Calculated properties

1. Zn$_{2}$CdMgO$_{4}$ in Pm, applied [100]–[010] shear of +3%: SevenNet-l3i5 (machine-learned potential) energy relative to the unstrained cell 1.175 meV/atom, shear stress 0.934 GPa
2. SnCdCu$_{2}$O$_{4}$ in C2/m, +0.75% biaxial strain parallel to (001): r2SCAN energy relative to the unstrained cell 1.023 meV/atom, mean in-plane stress, positive in tension 1.704 GPa
3. ice VIII (H$_{2}$O), +1% biaxial strain parallel to (001): CHGNet 0.3.0+D3(BJ) (machine-learned potential) energy relative to the unstrained cell 0.219 meV/atom, mean in-plane stress, positive in tension 0.435 GPa
4. cotunnite HfO$_{2}$ in Pnma, -1.5% biaxial strain parallel to (100): PET-MAD-S 1.6 (machine-learned potential) energy relative to the unstrained cell 6.246 meV/atom, mean in-plane stress, positive in tension -7.087 GPa
5. Bi$_{2}$Mg$_{2}$Ba in P$\bar{3}$m1, -1.5% biaxial strain parallel to (0001): r2SCAN+rVV10 energy relative to the unstrained cell 3.893 meV/atom, mean in-plane stress, positive in tension -1.251 GPa
6. In2GaP3 in Imm2, -1.6% uniaxial strain along [001]: PET-OMat-S (machine-learned potential) energy relative to the unstrained cell 1.238 meV/atom, uniaxial stress, positive in tension -0.985 GPa
7. Rb4HCl3 in P4/mmm, -1% biaxial strain in the (100) plane: PBEsol+D3 energy relative to the unstrained cell 0.569 meV/atom, mean in-plane stress, positive in tension -0.280 GPa
8. wurtzite GaP in P63mc, +2.4% shear strain between [11-20] and [0001]: PET-MAD-S 1.6 (machine-learned potential) energy relative to the unstrained cell 1.558 meV/atom, shear stress 1.021 GPa
9. ZrNbPb$_{2}$O$_{6}$ in Fm$\bar{3}$m, +0.5% uniaxial deformation along [110]: PET-OMAD-S (machine-learned potential) energy relative to the unstrained cell 0.127 meV/atom, uniaxial stress, positive in tension 0.570 GPa
10. Al1 Cl3 in C2/m, #12, biaxially strained by -1.5% in the (001) plane: PET-MAD-S 1.6+D3(BJ) (machine-learned potential) energy relative to the unstrained cell 3.446 meV/atom, mean in-plane stress, positive in tension -1.722 GPa
11. Ga2TeSe, sheet, +2% uniaxial strain along a shortest lattice vector: PBE energy relative to the unstrained cell 2.227 meV/atom, uniaxial stress, positive in tension 1.097 N/m
12. Co2OTe in P3m1, +2.4% uniaxial strain along [11-20]: PET-OMat-S (machine-learned potential) (remark: doubtful: it relaxed to a cell whose proportions differ from the given one's by over 8%) energy relative to the unstrained cell 1.257 meV/atom, uniaxial stress, positive in tension 0.846 GPa
13. MoWTe$_{4}$, ultrathin sheet, +1.5% in-plane uniaxial strain perpendicular to the shortest lattice vector, other dimensions fixed: PET-OMat-S (machine-learned potential) energy relative to the unstrained cell 1.956 meV/atom, uniaxial stress, positive in tension 1.167 N/m
14. rocksalt SnSb in Fm$\bar{3}$m, -2% uniaxial deformation along [111]: LDA energy relative to the unstrained cell 1.374 meV/atom, uniaxial stress, positive in tension -0.746 GPa
15. Pb2STe in Pmm2, -1.5% biaxial strain in the (100) plane: MACE-MPA-0 (machine-learned potential) energy relative to the unstrained cell 2.677 meV/atom, mean in-plane stress, positive in tension -0.902 GPa
16. Ga$_{2}$Tl$_{2}$SeTe$_{3}$ in Fmm2, -0.75% uniaxial deformation along [100]: MACE-MPA-0 (machine-learned potential) energy relative to the unstrained cell 0.347 meV/atom, uniaxial stress, positive in tension -0.455 GPa